DFT results

Q: What does DFT (PBEsol) give for the band of the Si-O stretch of OH bonded to Si (mixed with the bend of OH bonded to Si; motion of the slab's own bonds; 8 modes per cell) at the reacting site before the step O-H* + HfCl4 → O-HfCl3* + HCl on α-cristobalite SiO2(101) with 4.9 single silanols per nm² (1.6 nm² cell) (remark: not checked against measurements)?
A: The out-of-plane IR intensity per cell is 510 km/mol.